Calculated properties

Calculations on the etch step *NH + HCl(g) → Cl (held as an anion, near the surface but with no covalent bond to it) + *NH-H (HCl splitting its H-Cl bond) on TiN(111), with a full layer of NH in the places of the next N (0.93 nm² cell) with r2SCAN+rVV10 yield a new N–H bond length in the product of 1.06 Å.
With r2SCAN+rVV10, we obtain for the etch step (*N)SiF3 + HF(g) + HF(g) → *NH + HF(g) + SiF4(g) (HF breaking the last Si-N back bond, with a second HF as the proton's relay; once the site has reacted with 2 HF) on β-Si₃N₄(0001) with OH and NH coverages of 6.0 and 6.0 nm⁻² (cell area 1.50 nm²) (remark: the product has a lower form; the surface is metastable, as it has a lower form) a new N-H bond length in the product of 1.01 Å.